With HSE06, we obtain for Y2TeO6 (P321) a computed energy gap of 5.29 eV. With DD-r2SCANH with spin-orbit coupling, we obtain for Cd2Cu2GeS10Zn5 (C2, monoclinic) a computed energy gap of 2.34 eV.